Task: estimate the rev-vdW-DF2 result for NH2 on ruthenium(10-15) with a chd precoverage of 1.2 per nm² (1.69 nm² cell, chd: 1,3-cyclohexadiene).
Answer: shortest N–Ru bond length between adsorbate and surface 2.08 Å and longest intra-adsorbate N-H bond length 1.03 Å